Calculated properties

indium phosphide (InP) (F$\bar{4}$3m, cubic), N_P substitutional defect at a 90° Shockley partial with P core, Burgers vector 1/6⟨112⟩, line along ⟨110⟩, glide plane (111), core structure: glide set, with the double-period reconstruction, one defect per 16.7 Å of line; DFT-r2SCAN; d$_{NN}$(N) at the dislocation core, q = 0: 2.19 angstrom; Löwdin charge on N at the dislocation core in charge state 0: -0.83 e; distance of the lowest-energy site from the dislocation core centre, charge state 0: 4.2 angstrom; ΔV/V (Voronoi) of its most favorable site in the clean core (q = 0): -5.9 %
HZO (HfZrO$_4$) (Pc, monoclinic), Sc substitutional on Hf adjacent to a C substitutional on O, polar orthorhombic phase, Hf and Zr in alternate (001) planes, charge -1, on the O site with 2 Hf at 2.04 to 2.13 Å and 1 Zr at 2.17 Å, atom: Sc with 6 O at 2.07 to 2.27 Å and 1 C at 2.20 Å, part of the defect; PBEsol ΔSCF on r2SCAN geometries (remark: such values missed their lab check, which had only other elements); ΔE$_B$(Sc 2p) relative to Sc_Hf (q = -1): -0.96 eV
reactant complex of the gas-phase protolysis Rh(CH2CHCH2)3 + CH3C(O)OH → Rh(CH2CHCH2)2(CH3C(O)O) + CH3CHCH2, multiplicity = 1; PW6B95-D3(BJ)//ωB97X-D3(BJ) (remark: not checked against measurements); H$_{rel}$ (298 K, separated reactants as zero): -28.9 kJ mol⁻¹
O at an interstitial site in amorphous In-Ga-Zn oxide (In:Ga:Zn = 3:1:2 at. ratio), site hosting a peroxo group at defect charge 0, one O having Zn and In neighbors at 1.93 and 2.44 Å respectively, its partner three In at 2.27, 2.31 and 2.32 Å; DFT-HSE06 (remark: a learned potential made the glass; not checked against measurements, and a related check on crystals missed; one site in one model; includes a lasting rearrangement of the glass); (2-/0) level relative to the valence band maximum: 1.22 eV